Simulation summary

Compound & Symmetry & System & Functional & Result & experiment \\
\hline
calcite-type AlBO$_3$ & - & - & DFT (PBEsol) & elastic stiffness coefficient c$_{13}$ 93.92 GPa; elastic stiffness coefficient c$_{33}$ 329.0 GPa; elastic stiffness coefficient c$_{44}$ 113.6 GPa; Poisson's ratio (Hill) 0.230; v$_L$ (polycrystal) 10.66 km/s; transverse acoustic velocity v$_T$ in polycrystalline form 6.319 km/s & - \\
rhombohedral InAlN$_2$ & R3m & - & DFT (PBEsol) & elastic stiffness coefficient c$_{13}$ 89.17 GPa; elastic stiffness coefficient c$_{33}$ 344.9 GPa; elastic stiffness coefficient c$_{44}$ 61.19 GPa; Poisson's ratio (Hill) 0.300; Vickers hardness H$_V$ from an empirical formula 11.29 GPa; v$_L$ (polycrystal) 6.912 km/s & - \\
tetragonal In$_3$GaP$_4$ & P-4m2 & - & DFT (PBEsol) & elastic stiffness coefficient c$_{13}$ 54.84 GPa; elastic stiffness coefficient c$_{33}$ 103.3 GPa; elastic stiffness coefficient c$_{44}$ 46.87 GPa; Poisson's ratio (Hill) 0.283; Vickers hardness H$_V$ from an empirical formula 5.409 GPa; v$_L$ (polycrystal) 5.039 km/s & - \\
tetragonal TiMo$_2$ & I4/mmm & - & DFT (r2SCAN) & elastic stiffness coefficient c$_{13}$ 120.2 GPa; elastic stiffness coefficient c$_{33}$ 337.0 GPa; elastic stiffness coefficient c$_{44}$ 69.03 GPa; direction-averaged ω$_p$ 6.151 eV; unscreened plasma energy in the basal plane 6.857 eV; Drude plasma energy ħω_p along the c axis 4.413 eV & - \\
trigonal GaBP$_2$ & P3m1 & - & DFT (r2SCAN) & elastic stiffness coefficient c$_{13}$ 36.50 GPa; elastic stiffness coefficient c$_{33}$ 320.8 GPa; elastic stiffness coefficient c$_{44}$ 67.97 GPa; Poisson's ratio (Hill) 0.196; Vickers hardness H$_V$ from an empirical formula 12.72 GPa; v$_L$ (polycrystal) 7.711 km/s & - \\
tetragonal Ti$_2$Ag & I4/mmm & - & DFT (PBEsol) & elastic stiffness coefficient c$_{13}$ 116.1 GPa; elastic stiffness coefficient c$_{33}$ 155.1 GPa; elastic stiffness coefficient c$_{44}$ 77.00 GPa; Poisson's ratio (Hill) 0.334; v$_L$ (polycrystal) 5.237 km/s; transverse acoustic velocity v$_T$ in polycrystalline form 2.613 km/s & - \\
tetragonal GaAlP$_2$ & P-4m2 & - & DFT (PBEsol) & elastic stiffness coefficient c$_{13}$ 63.08 GPa; elastic stiffness coefficient c$_{33}$ 131.1 GPa; elastic stiffness coefficient c$_{44}$ 62.86 GPa; Poisson's ratio (Hill) 0.259; Vickers hardness H$_V$ from an empirical formula 7.425 GPa; v$_L$ (polycrystal) 6.829 km/s & - \\
trigonal ZnSiN$_2$ & P3m1 & - & DFT (PBEsol) & elastic stiffness coefficient c$_{13}$ 90.84 GPa; elastic stiffness coefficient c$_{33}$ 401.6 GPa; elastic stiffness coefficient c$_{44}$ 73.00 GPa; Poisson's ratio (Hill) 0.281; v$_L$ (polycrystal) 8.006 km/s; transverse acoustic velocity v$_T$ in polycrystalline form 4.421 km/s & - \\
RbN3 & P4/mmm & - & DFT (PBEsol) & elastic stiffness coefficient c$_{13}$ 11.21 GPa; elastic stiffness coefficient c$_{33}$ 70.93 GPa; elastic stiffness coefficient c$_{44}$ 0.93 GPa; Poisson's ratio (Hill) 0.374 & - \\
YGaN2 & P-4m2 & - & PW91 & elastic stiffness coefficient c$_{13}$ 104.5 GPa; elastic stiffness coefficient c$_{33}$ 157.1 GPa; elastic stiffness coefficient c$_{44}$ 36.35 GPa; Poisson's ratio (Hill) 0.365; v$_L$ (polycrystal) 5.775 km/s; transverse acoustic velocity v$_T$ in polycrystalline form 2.664 km/s & - \\
tetragonal TiVC$_2$ & P-4m2 & - & DFT (PBEsol) & elastic stiffness coefficient c$_{13}$ 161.7 GPa; elastic stiffness coefficient c$_{33}$ 271.4 GPa; elastic stiffness coefficient c$_{44}$ 66.18 GPa; Poisson's ratio (Hill) 0.359; v$_L$ (polycrystal) 8.091 km/s; transverse acoustic velocity v$_T$ in polycrystalline form 3.797 km/s & - \\
tetragonal NiIr$_3$ & P4/mmm & - & DFT (PBEsol) & elastic stiffness coefficient c$_{13}$ 248.5 GPa; elastic stiffness coefficient c$_{33}$ 461.4 GPa; elastic stiffness coefficient c$_{44}$ 240.2 GPa; direction-averaged ω$_p$ 7.538 eV; unscreened plasma energy in the basal plane 7.834 eV; Drude plasma energy ħω_p along the c axis 6.909 eV & - \\
anatase TiO$_2$ & - & P = 2.5 GPa & DFT (PBEsol) & elastic stiffness coefficient c$_{13}$ 154.4 GPa; elastic stiffness coefficient c$_{33}$ 194.3 GPa; elastic stiffness coefficient c$_{44}$ 43.97 GPa; Poisson's ratio (Hill) 0.366; v$_L$ (polycrystal) 8.340 km/s; transverse acoustic velocity v$_T$ in polycrystalline form 3.833 km/s & TiO2 (rutile, P42/mnm) at ambient pressure: Poisson's ratio 0.28, longitudinal speed of sound 9.27 km/s (polycrystal), transverse speed of sound 5.04 km/s (isotropic polycrystalline average) \\
VWCS & R3m & - & DFT (PBEsol) & elastic stiffness coefficient c$_{13}$ 181.8 GPa; elastic stiffness coefficient c$_{33}$ 358.0 GPa; elastic stiffness coefficient c$_{44}$ 69.45 GPa; direction-averaged ω$_p$ 5.468 eV; unscreened plasma energy in the basal plane 5.292 eV; Drude plasma energy ħω_p along the c axis 5.805 eV & - \\
trigonal MgZnSe$_2$ & P3m1 & biaxial ε$_∥$ = -0.5%, (0001) plane & DFT (PBEsol) & elastic stiffness coefficient c$_{13}$ 38.12 GPa; elastic stiffness coefficient c$_{33}$ 99.55 GPa; elastic stiffness coefficient c$_{44}$ 14.83 GPa; E$_{strained}$ − E$_{unstrained}$ 0.524 meV/atom; mean in-plane stress (negative in compression) -0.511 GPa; Poisson's ratio (Hill) 0.350 & - \\
hexagonal TiMoN$_2$ & P-6m2 & - & DFT (PBEsol) & elastic stiffness coefficient c$_{13}$ 146.2 GPa; elastic stiffness coefficient c$_{33}$ 766.0 GPa; elastic stiffness coefficient c$_{44}$ 223.1 GPa; direction-averaged ω$_p$ 2.182 eV; unscreened plasma energy in the basal plane 2.479 eV; ρ$_{0λ}$ averaged over transport directions 25.63 10⁻¹⁶ Ω m² & - \\